First-principles data

With DFT-r2SCAN, we obtain for Pt2Ge (Fm-3m) a share of sunlight that a flat surface absorbs of 37 %, a plasmonic quality −ε1/ε2 at 800 nm of 0.42, a reflectance at 800 nm of 63 %, a transmittance of daylight through a film 10 nm thick of 26 %, a contrast of the reflectance between polarisations at 800 nm of 0 points and a ratio of the second-greatest to the greatest of the three principal plasma energies of 1. Calculations on tetragonal Zr₂CuSb₃ (P4̄m2, tetragonal) with r²SCAN+rVV10 yield a share of sunlight that a flat surface absorbs of 49 %, a plasmonic quality −ε1/ε2 at 633 nm of 0.00, a reflectance at 633 nm of 47 %, a transmittance of daylight through a film 10 nm thick of 31 %, a contrast of the reflectance between polarisations at 633 nm of 0 points and a mean ε2 of the transitions between bands from 800 to 2500 nm of 24.8. Calculations on trigonal Pd₂CuAl₃ (P3̄m1, trigonal) with DFT-r2SCAN yield a share of sunlight that a flat surface absorbs of 33 %, a plasmonic quality −ε1/ε2 at 633 nm of 0.11, a reflectance at 633 nm of 43 %, a transmittance of daylight through a film 10 nm thick of 36 %, a contrast of the reflectance between polarisations at 633 nm of 6 points and a mean ε2 of the transitions between bands from 800 to 2500 nm of 22.6. Calculations on ThGa2 (I41/amd) with r²SCAN+rVV10 yield a share of sunlight that a flat surface absorbs of 44 %, a plasmonic quality −ε1/ε2 at 555 nm of 0.00, a reflectance at 555 nm of 55 %, a transmittance of daylight through a film 10 nm thick of 19 %, a contrast of the reflectance between polarisations at 555 nm of 3 points and a ratio of the second-greatest to the greatest of the three principal plasma energies of 1. With r²SCAN+rVV10, we obtain for shandite-type Ni3Sn2S2 (R-3m) a share of sunlight that a flat surface absorbs of 47 %, a plasmonic quality −ε1/ε2 at 1064 nm of 0.00, a reflectance at 1064 nm of 55 %, a transmittance of daylight through a film 10 nm thick of 34 %, a contrast of the reflectance between polarisations at 1064 nm of 18 points and a ratio of the second-greatest to the greatest of the three principal plasma energies of 1. Calculations on AuGa (P213) with DFT-r2SCAN yield a share of sunlight that a flat surface absorbs of 15 %, a plasmonic quality −ε1/ε2 at 633 nm of 1.15, a reflectance at 633 nm of 81 %, a transmittance of daylight through a film 10 nm thick of 14 %, a contrast of the reflectance between polarisations at 633 nm of 0 points and a ratio of the second-greatest to the greatest of the three principal plasma energies of 1. Calculations on Pt4CuBi4 (P-6m2) with r²SCAN+rVV10 yield a share of sunlight that a flat surface absorbs of 30 %. With r²SCAN+rVV10, we obtain for cubic MgZr₂Te (Fm3̄m, cubic) a share of sunlight that a flat surface absorbs of 25 %, a plasmonic quality −ε1/ε2 at 633 nm of 1.18, a reflectance at 633 nm of 75 %, a transmittance of daylight through a film 10 nm thick of 27 % and a contrast of the reflectance between polarisations at 633 nm of 0 points. Calculations on monoclinic Cs₂AuSn₂ (C2/c, monoclinic) with DFT-r2SCAN yield a share of sunlight that a flat surface absorbs of 66 %, a plasmonic quality −ε1/ε2 at 555 nm of 0.00, a reflectance at 555 nm of 32 %, a transmittance of daylight through a film 10 nm thick of 41 % and a contrast of the reflectance between polarisations at 555 nm of 24 points. With DFT-r2SCAN, we obtain for tetragonal AcSbTe (I4/mmm, tetragonal) a share of sunlight that a flat surface absorbs of 54 %, a plasmonic quality −ε1/ε2 at 633 nm of 0.00, a reflectance at 633 nm of 39 % and a transmittance of daylight through a film 10 nm thick of 73 %. Calculations on tetragonal BaRh₂B₂ (I4/mmm, tetragonal) with DFT-r2SCAN yield a share of sunlight that a flat surface absorbs of 58 %, a plasmonic quality −ε1/ε2 at 800 nm of 0.00, a reflectance at 800 nm of 39 %, a transmittance of daylight through a film 10 nm thick of 39 %, a contrast of the reflectance between polarisations at 800 nm of 10 points and a ratio of the second-greatest to the greatest of the three principal plasma energies of 1. With r²SCAN+rVV10, we obtain for ZrSiSe (P4/nmm) a share of sunlight that a flat surface absorbs of 53 %, a plasmonic quality −ε1/ε2 at 633 nm of 0.00, a reflectance at 633 nm of 42 %, a transmittance of daylight through a film 10 nm thick of 31 %, a contrast of the reflectance between polarisations at 633 nm of 0 points and a ratio of the second-greatest to the greatest of the three principal plasma energies of 1. Calculations on trigonal Mg₃CuZn₅ (P3̄m1, trigonal) with DFT-r2SCAN yield a share of sunlight that a flat surface absorbs of 25 %, a plasmonic quality −ε1/ε2 at 300 nm of 1.99, a reflectance at 300 nm of 76 %, a transmittance of daylight through a film 10 nm thick of 12 %, a contrast of the reflectance between polarisations at 300 nm of 4 points and a ratio of the second-greatest to the greatest of the three principal plasma energies of 1. Calculations on SrGa2Al2 (I4/mmm) with r²SCAN+rVV10 yield a share of sunlight that a flat surface absorbs of 42 % and a plasmonic quality −ε1/ε2 at 300 nm of 0.91. Calculations on CaLu3Pd4 (Im-3m) with DFT-r2SCAN yield a share of sunlight that a flat surface absorbs of 32 %, a plasmonic quality −ε1/ε2 at 633 nm of 1.55, a reflectance at 633 nm of 73 %, a transmittance of daylight through a film 10 nm thick of 56 %, a contrast of the reflectance between polarisations at 633 nm of 0 points and a mean ε2 of the transitions between bands from 800 to 2500 nm of 14.4. With DFT-r2SCAN, we obtain for tetragonal Ba₄Nb₇O₁₅ (P4/mmm, tetragonal) a share of sunlight that a flat surface absorbs of 62 %, a transmittance of daylight through a film 200 nm thick of 1 % and a ratio of the second-greatest to the greatest of the three principal plasma energies of 1.